DFT results

With harmonic transition-state theory on rev-vdW-DF2, we obtain for the elementary step W(CH<sub>3</sub>)<sub>6</sub>* + * → W(CH<sub>2</sub>)(CH<sub>3</sub>)<sub>5</sub>* + H* on tetragonal WSi<sub>2</sub>(112) with Si termination (remark: this method missed its lab check on barriers; only an estimate, as no saddle converged) a log10 k<sub>fwd</sub> (s⁻¹) at 200 °C of 6.5, a log10 k<sub>fwd</sub> (s⁻¹) at 300 °C of 7.4, a log10 k<sub>fwd</sub> (s⁻¹) at 400 °C of 7.9, a 300 °C reverse rate constant per site at unit coverages, log10(k/s⁻¹) of -2.1 and a log₁₀ of the surface reaction probability per collision from the gas phase at 300 °C of -4.4.
With harmonic transition-state theory on r²SCAN+rVV10//rev-vdW-DF2, we obtain for Cl transfer from adsorbed SiCl<sub>2</sub>OC(CH<sub>3</sub>)(CHC(CH<sub>3</sub>)(O)) to the Si-terminated PtSi(011) surface (lattice constants b < a < c) to give SiClOC(CH<sub>3</sub>)(CHC(CH<sub>3</sub>)(O))* and Cl* (remark: the same calculation in rev-vdW-DF2 missed its lab check on barriers; the barrier may be far too high, as the path may not begin at the reactant's lowest pose) a log10 k<sub>fwd</sub> (s⁻¹) at 200 °C of 7.4, a log10 k<sub>fwd</sub> (s⁻¹) at 300 °C of 8.3, a log10 k<sub>fwd</sub> (s⁻¹) at 400 °C of 9.0 and a 300 °C reverse rate constant per site at unit coverages, log10(k/s⁻¹) of 4.3.
Calculations on the reaction Ni(acac)2* → Ni(CH3C(O)CC(CH3)O)(acac)* + H* on Al/Ni-terminated NiAl(110) precovered with 12.2 Al per nm² (1.64 nm² cell, acac: acetylacetonate) with harmonic transition-state theory on RPBE//rev-vdW-DF2 (remark: an adsorbed state may be short-lived; may be too fast, as any rise to the separated fragments isn't counted) yield a log10 k<sub>fwd</sub> (s⁻¹) at 200 °C of -0.5, a log10 k<sub>fwd</sub> (s⁻¹) at 300 °C of 2.0 and a log10 k<sub>fwd</sub> (s⁻¹) at 400 °C of 3.7.
Calculations on CH<sub>2</sub>C(CH)N* → CH<sub>2</sub>CCH* + N* on the Ni/Si-terminated NiSi(010) surface (lattice parameters b < a < c) with harmonic transition-state theory on rev-vdW-DF2 (remark: this method missed its lab check on barriers) yield a log10 k<sub>fwd</sub> (s⁻¹) at 200 °C of -0.6, a log10 k<sub>fwd</sub> (s⁻¹) at 300 °C of 1.9, a log10 k<sub>fwd</sub> (s⁻¹) at 400 °C of 3.7 and a 300 °C reverse rate constant per site at unit coverages, log10(k/s⁻¹) of -6.0.
Calculations on dissociation of adsorbed CH<sub>3</sub>C into CH<sub>2</sub>C* and H* on Al-terminated θ-CuAl<sub>2</sub>(001) with harmonic transition-state theory on optB88-vdW//rev-vdW-DF2 (remark: the same calculation in rev-vdW-DF2 missed its lab check on barriers; the surface itself rearranges) yield a log10 k<sub>fwd</sub> (s⁻¹) at 200 °C of 0.8, a log10 k<sub>fwd</sub> (s⁻¹) at 300 °C of 2.9, a log10 k<sub>fwd</sub> (s⁻¹) at 400 °C of 4.4 and a 300 °C reverse rate constant per site at unit coverages, log10(k/s⁻¹) of 7.7.
Calculations on SiHCl<sub>2</sub>* dissociation to SiHCl* + Cl* at the (111) surface of rhodium with harmonic transition-state theory on rev-vdW-DF2 (remark: this method missed its lab check on barriers) yield a log10 k<sub>fwd</sub> (s⁻¹) at 200 °C of 11.9, a log10 k<sub>fwd</sub> (s⁻¹) at 300 °C of 12.0, a log10 k<sub>fwd</sub> (s⁻¹) at 400 °C of 12.1 and a 300 °C reverse rate constant per site at unit coverages, log10(k/s⁻¹) of 6.5.
Calculations on the reaction Al(Me-amd)(C2H5)2* → Al(C2H5)2* + Me-amd* on Al/Sc-terminated Al3Sc(111) (Me-amd: N,N'-dimethylacetamidinate) with harmonic transition-state theory on rev-vdW-DF2 (remark: this method missed its lab check on barriers) yield a log10 k<sub>fwd</sub> (s⁻¹) at 200 °C of 11.2, a log10 k<sub>fwd</sub> (s⁻¹) at 300 °C of 11.5, a log10 k<sub>fwd</sub> (s⁻¹) at 400 °C of 11.8, a 300 °C reverse rate constant per site at unit coverages, log10(k/s⁻¹) of 8.1 and a log₁₀ of the surface reaction probability per collision from the gas phase at 300 °C of 0.0.
With harmonic transition-state theory on rev-vdW-DF2, we obtain for BHCl* dissociation to BCl* + H* at the (110) surface of tungsten (remark: this method missed its lab check on barriers) a log10 k<sub>fwd</sub> (s⁻¹) at 200 °C of 11.2, a log10 k<sub>fwd</sub> (s⁻¹) at 300 °C of 11.5, a log10 k<sub>fwd</sub> (s⁻¹) at 400 °C of 11.7 and a 300 °C reverse rate constant per site at unit coverages, log10(k/s⁻¹) of 9.3.
With harmonic transition-state theory on optB88-vdW//rev-vdW-DF2, we obtain for dissociation of adsorbed AlH<sub>2</sub>(N(CH<sub>3</sub>)<sub>2</sub>) into adsorbed AlH<sub>2</sub> and adsorbed N(CH<sub>3</sub>)<sub>2</sub> on Al/Co-terminated CoAl(110) (remark: the same calculation in rev-vdW-DF2 missed its lab check on barriers) a log10 k<sub>fwd</sub> (s⁻¹) at 200 °C of 0.8, a log10 k<sub>fwd</sub> (s⁻¹) at 300 °C of 2.6, a log10 k<sub>fwd</sub> (s⁻¹) at 400 °C of 3.8, a 300 °C reverse rate constant per site at unit coverages, log10(k/s⁻¹) of 10.0 and a log₁₀ of the surface reaction probability per collision from the gas phase at 300 °C of 0.0.
Calculations on loss of one H atom from adsorbed CH<sub>3</sub>OH to the surface, forming CH<sub>2</sub>OH* and H*, on Si-terminated CoSi<sub>2</sub>(111) with harmonic transition-state theory on r²SCAN+rVV10//rev-vdW-DF2 (remark: the same calculation in rev-vdW-DF2 missed its lab check on barriers) yield a log10 k<sub>fwd</sub> (s⁻¹) at 200 °C of -0.2, a log10 k<sub>fwd</sub> (s⁻¹) at 300 °C of 1.9, a log10 k<sub>fwd</sub> (s⁻¹) at 400 °C of 3.3, a 300 °C reverse rate constant per site at unit coverages, log10(k/s⁻¹) of 1.9 and a log₁₀ of the surface reaction probability per collision from the gas phase at 300 °C of -8.5.
Calculations on decomposition of adsorbed CHCHO to adsorbed HCO and adsorbed CH on the Co(0001) surface with harmonic transition-state theory on optB88-vdW//rev-vdW-DF2 (remark: the same calculation in rev-vdW-DF2 missed its lab check on barriers) yield a log10 k<sub>fwd</sub> (s⁻¹) at 200 °C of 5.7, a log10 k<sub>fwd</sub> (s⁻¹) at 300 °C of 7.0, a log10 k<sub>fwd</sub> (s⁻¹) at 400 °C of 7.9 and a 300 °C reverse rate constant per site at unit coverages, log10(k/s⁻¹) of 8.4.
With harmonic transition-state theory on RPBE//rev-vdW-DF2, we obtain for CH<sub>2</sub>C(C)CH<sub>2</sub>* + O* -> CH<sub>2</sub>C(C)CH* + OH* on Ru (0001) a log10(k<sub>f</sub>/s⁻¹) at 200 °C, per site at unit coverages of -3.8, a log10(k<sub>f</sub>/s⁻¹) at 300 °C, per site at unit coverages of -0.8, a log10(k<sub>f</sub>/s⁻¹) at 400 °C, per site at unit coverages of 1.3 and a 300 °C reverse rate constant per site at unit coverages, log10(k/s⁻¹) of 5.9.
Calculations on the reaction Ti(cyclo[CCHCHCHCH])Cl3* → TiCl3* + cyclo[CCHCHCHCH]* on N/Ti-terminated TiN(100) with harmonic transition-state theory on optB88-vdW//rev-vdW-DF2 (remark: the same calculation in rev-vdW-DF2 missed its lab check on barriers; close to its periodic image, so may depend on the cell's size) yield a log10 k<sub>fwd</sub> (s⁻¹) at 200 °C of -9.6, a log10 k<sub>fwd</sub> (s⁻¹) at 300 °C of -5.6, a log10 k<sub>fwd</sub> (s⁻¹) at 400 °C of -2.8 and a 300 °C reverse rate constant per site at unit coverages, log10(k/s⁻¹) of 7.4.
Calculations on the reaction Al(C2H5)I* → AlI* + C2H5* on Al-terminated Al3Ta(110) with harmonic transition-state theory on RPBE//rev-vdW-DF2 (remark: the saddle has no imaginary mode on a rigid slab) yield a log10 k<sub>fwd</sub> (s⁻¹) at 200 °C of 4.1, a log10 k<sub>fwd</sub> (s⁻¹) at 300 °C of 5.5 and a log10 k<sub>fwd</sub> (s⁻¹) at 400 °C of 6.5.
With harmonic transition-state theory on rev-vdW-DF2, we obtain for CH<sub>2</sub>CHCCH* dissociation to CH<sub>2</sub>CHCC* + H* at the (111) surface of copper (remark: this method missed its lab check on barriers) a log10 k<sub>fwd</sub> (s⁻¹) at 200 °C of 0.1, a log10 k<sub>fwd</sub> (s⁻¹) at 300 °C of 2.6, a log10 k<sub>fwd</sub> (s⁻¹) at 400 °C of 4.4, a 300 °C reverse rate constant per site at unit coverages, log10(k/s⁻¹) of 4.6 and a log₁₀ of the surface reaction probability per collision from the gas phase at 300 °C of -2.9.
Calculations on MoO<sub>2</sub>Br<sub>2</sub>* + B* -> MoO<sub>2</sub>Br* + BBr* on Mo (110) with harmonic transition-state theory on r²SCAN+rVV10//rev-vdW-DF2 (remark: the same calculation in rev-vdW-DF2 missed its lab check on barriers) yield a log10(k<sub>f</sub>/s⁻¹) at 200 °C, per site at unit coverages of 1.1, a log10(k<sub>f</sub>/s⁻¹) at 300 °C, per site at unit coverages of 3.1, a log10(k<sub>f</sub>/s⁻¹) at 400 °C, per site at unit coverages of 4.6 and a 300 °C reverse rate constant per site at unit coverages, log10(k/s⁻¹) of 9.3.
Calculations on the SiI<sub>2</sub>CH<sub>2</sub>CHCH<sub>2</sub>* → CH<sub>2</sub>CHCH<sub>2</sub>* + SiI<sub>2</sub>* reaction on nickel-terminated δ-Ni<sub>2</sub>Si(100) (axes b < a < c) with harmonic transition-state theory on rev-vdW-DF2 (remark: this method missed its lab check on barriers) yield a log10 k<sub>fwd</sub> (s⁻¹) at 200 °C of 3.5, a log10 k<sub>fwd</sub> (s⁻¹) at 300 °C of 5.1 and a log10 k<sub>fwd</sub> (s⁻¹) at 400 °C of 6.3.
Calculations on the reaction of surface-bound Ti(CH<sub>3</sub>)<sub>2</sub> with one hydrogen adatom to yield Ti(CH<sub>3</sub>) and CH<sub>4</sub>, both adsorbed, on the Si-terminated (210) face of TiSi (b axis shortest, a axis longest) with harmonic transition-state theory on r²SCAN+rVV10//rev-vdW-DF2 (remark: the same calculation in rev-vdW-DF2 missed its lab check on barriers; the saddle is only one stage's, and another may be higher; a lower minimum lies just before the saddle; DFT didn't follow the whole path) yield a log10(k<sub>f</sub>/s⁻¹) at 200 °C, per site at unit coverages of 4.8, a log10(k<sub>f</sub>/s⁻¹) at 300 °C, per site at unit coverages of 6.2 and a log10(k<sub>f</sub>/s⁻¹) at 400 °C, per site at unit coverages of 7.3.
With harmonic transition-state theory on RPBE//rev-vdW-DF2, we obtain for SiClF<sub>3</sub>_ads → SiF<sub>3</sub>_ads + Cl_ads on silicon-terminated TiSi<sub>2</sub>(111) with the C54 structure (remark: the reactant is unbound in this method, so this means little) a log10 k<sub>fwd</sub> (s⁻¹) at 200 °C of 2.1, a log10 k<sub>fwd</sub> (s⁻¹) at 300 °C of 3.9 and a log10 k<sub>fwd</sub> (s⁻¹) at 400 °C of 5.1.
With harmonic transition-state theory on r²SCAN+rVV10//rev-vdW-DF2, we obtain for the reaction CHCHC* → C2H2* + C* on Si-terminated hexagonal MoSi2(10-11) (remark: the same calculation in rev-vdW-DF2 missed its lab check on barriers; the saddle has no imaginary mode on a rigid slab; the barrier may be too low, as DFT didn't follow the whole path) a log10 k<sub>fwd</sub> (s⁻¹) at 200 °C of -5.9, a log10 k<sub>fwd</sub> (s⁻¹) at 300 °C of -2.5, a log10 k<sub>fwd</sub> (s⁻¹) at 400 °C of -0.1 and a 300 °C reverse rate constant per site at unit coverages, log10(k/s⁻¹) of -2.2.
With harmonic transition-state theory on optB88-vdW//rev-vdW-DF2, we obtain for the reaction TaH2(Cp)* → TaH2* + (Cp)* on N-terminated ε-TaN(10-11) (remark: the same calculation in rev-vdW-DF2 missed its lab check on barriers; a much lower path may exist; DFT didn't follow the whole path) a log10 k<sub>fwd</sub> (s⁻¹) at 200 °C of -3.3, a log10 k<sub>fwd</sub> (s⁻¹) at 300 °C of -0.4, a log10 k<sub>fwd</sub> (s⁻¹) at 400 °C of 1.6 and a 300 °C reverse rate constant per site at unit coverages, log10(k/s⁻¹) of 8.9.
With harmonic transition-state theory on optB88-vdW//rev-vdW-DF2, we obtain for the reaction CHCHCHCCH* → CHCCHCHC* + H* on Si-terminated NbSi2(10-12) (remark: the same calculation in rev-vdW-DF2 missed its lab check on barriers) a log10 k<sub>fwd</sub> (s⁻¹) at 200 °C of 4.2, a log10 k<sub>fwd</sub> (s⁻¹) at 300 °C of 5.8, a log10 k<sub>fwd</sub> (s⁻¹) at 400 °C of 6.9 and a 300 °C reverse rate constant per site at unit coverages, log10(k/s⁻¹) of 6.0.
Calculations on the reaction cyclo[C(CH)CHCHCHCH]* → cyclo[C(C)CHCHCHCH]* + H* on Ir(211) with harmonic transition-state theory on optB88-vdW//rev-vdW-DF2 (remark: the same calculation in rev-vdW-DF2 missed its lab check on barriers) yield a log10 k<sub>fwd</sub> (s⁻¹) at 200 °C of 9.1, a log10 k<sub>fwd</sub> (s⁻¹) at 300 °C of 9.8, a log10 k<sub>fwd</sub> (s⁻¹) at 400 °C of 10.4 and a 300 °C reverse rate constant per site at unit coverages, log10(k/s⁻¹) of 5.1.
With harmonic transition-state theory on r²SCAN+rVV10//rev-vdW-DF2, we obtain for B–O bond cleavage in adsorbed BO, leaving B* and O*, on CoSi(100) with mixed Co/Si termination (remark: the same calculation in rev-vdW-DF2 missed its lab check on barriers; the energy of spin polarization is rev-vdW-DF2's; the slab's lower magnetic state isn't used) a log10 k<sub>fwd</sub> (s⁻¹) at 200 °C of -4.7, a log10 k<sub>fwd</sub> (s⁻¹) at 300 °C of -1.6, a log10 k<sub>fwd</sub> (s⁻¹) at 400 °C of 0.5 and a 300 °C reverse rate constant per site at unit coverages, log10(k/s⁻¹) of 10.8.